Calculated properties

With r2SCAN, we obtain for nickel monoaluminide (NiAl) [Pm-3m] (shear plane (110), shear direction [001], constant isotropic confining pressure 4 GPa, all other stresses relaxed, stress and strain zeroed after pressurization) a strain enthalpy ΔH at shear strain γ = 1.4% of 1.0 meV atom⁻¹, a strain enthalpy ΔH at shear strain γ = 3.5% of 6.2 meV atom⁻¹, a strain enthalpy ΔH at shear strain γ = 7% of 24.6 meV atom⁻¹, a strain enthalpy ΔH at shear strain γ = 10.5% of 54.2 meV atom⁻¹, a strain enthalpy ΔH at shear strain γ = 14% of 92.9 meV atom⁻¹ and a strain enthalpy ΔH at shear strain γ = 17.5% of 138.7 meV atom⁻¹.